DFT results

r2SCAN+rVV10 predicts that Y$_{4}$InS$_{2}$ (100) (space group Cmcm, #63) (top layer Y$_{4}$InS$_{2}$, then Y$_{4}$InS$_{2}$) has a work function Φ of 3.10 eV.

HSE06 gives Co$_{\mathrm{Ga}}$ in SrGa$_{2}$Ge$_{2}$O$_{8}$ (space group P2$_{1}$/c, #14) (4e site (0.43, 0.08, 0.73)) a charge-state transition level (+/0) referenced to the VBM of 0.95 eV, a charge-state transition level (+/0) under the CBM of 4.19 eV, a charge-state transition level (0/−) referenced to the VBM of 3.11 eV and a charge-state transition level (0/−) under the CBM of 2.04 eV.

r2SCAN with HSE06 band edges gives V$_{\mathrm{O}}$ in calcite-type InBO$_{3}$ (space group R$\bar{3}$c, #167) a FWHM at room temperature of the luminescence from hole capture by a centre of charge 0 of 0.78 eV.

r2SCAN+rVV10 with HSE06 band edges predicts that Dy$_{\mathrm{Cd}}$ in MgCdSe$_{2}$ (space group R3m, #160) (remark: 4f levels left out) has a charge-state transition level (+/0) referenced to the VBM of 2.27 eV and a charge-state transition level (+/0) under the CBM of 0.04 eV.

r2SCAN with HSE06 band edges predicts that V$_{\mathrm{Sc}}$ in delafossite CuScO$_{2}$ (space group R$\bar{3}$m, #166) (optimal growth conditions for forming the defect) (remark: further charges may be stable) has a defect formation energy ΔH$_{D}$,q (q = -2, E$_{F}$ = E$_{V}$) of 5.31 eV and a defect formation energy ΔH$_{D}$,q (q = -3, E$_{F}$ = E$_{V}$) of 6.21 eV.

HSE06 predicts that the (001) surface of Sr2Cu2ZnO2S2 (space group I4/mmm) (ending in half a plane of Cu over S, from the bulk band edges) has an E$_{vac}$ − E$_{VBM}$ of 4.77 eV.

r2SCAN with HSE06 band edges gives Al$_{\mathrm{Ti}}$ in In$_{2}$TiO$_{5}$ (space group Pnma, #62) (remark: further charges may be stable) a free-to-bound emission linewidth at room temperature (electron capture in charge state 0) of 0.65 eV.

r2SCAN with HSE06 band edges gives N$_{\mathrm{O}}$ in β-MgMoO$_{4}$ (space group C2/m, #12) (Wyckoff site 4i, x = 0.14, y = 0, z = 0.04) a number of unpaired spins in charge state +1 of 2, a number of unpaired spins in charge state 0 of 1 and a number of unpaired spins in charge state -1 of 0.00.